Computed values

At the r2SCAN level, orthorhombic ordered Zr₁.₅Ti₀.₅Sb (Immm) shows a shear elastic modulus of 45.6 GPa, an elastic modulus (E) of 121 GPa, a Poisson's ratio ν of 0.33, a density of 7.20 g/cm3, a K of 115 GPa and a universal anisotropy index A^U of 1.4.
According to r2SCAN, tetragonal Ga₂Rh₄CrY (P4/mmm) has a Fermi-level density of states of 0.28 per eV per atom.
At the r2SCAN shifted to the HSE06 gap level, EuSnF7 (P21) shows an index of refraction at 589 nm along a principal axis tilted 19° from a of 1.41, a n_b(589 nm) of 1.42 and a RI at 589 nm (31° from the c axis) of 1.43.
According to r2SCAN, tetragonal InZn₈Cu₄ (I4/mmm) has a V_zz at the Cu nucleus of 3.46 ×10²¹ V/m², a quadrupole asymmetry parameter for copper of 0.91, an absolute value of the nuclear quadrupole coupling constant of copper of 18.4 MHz, a highest nuclear quadrupole resonance frequency of copper of 10.4 MHz, a V_zz at the In nucleus of 0.80 ×10²¹ V/m² and a quadrupole asymmetry parameter for indium of 0.00.
At the r2SCAN+rVV10 level, tetragonal La₄Sb₂O (I4/mmm) shows a B_0 of 70 GPa.
At the r2SCAN level, orthorhombic Sn₂CrSe₄ (Pbam) shows an elastic stiffness constant C44 of 14.6 GPa, an elastic stiffness constant C55 of 2.6 GPa and an elastic stiffness constant C66 of 20.8 GPa.
At the r2SCAN level, L12 Fe3Al (Pm-3m) shows an elastic stiffness constant C11 of 172 GPa, an elastic stiffness constant C12 of 171 GPa and an elastic stiffness constant C44 of 139 GPa.
According to r2SCAN, CsAmW2O8 (C2/c) has a number of electrons in occupied 5p states per Cs atom of 5.9, a normalized first moment of the occupied Cs 5p projected density of states about the VBM of -7.16 eV, a number of electrons in occupied 6d states per Am atom of 1.1, a normalized first moment of the occupied Am 6d projected density of states about the VBM of -4.52 eV, a number of electrons in occupied 5f states per Am atom of 6.2 and a normalized first moment of the occupied Am 5f projected density of states about the VBM of -0.52 eV.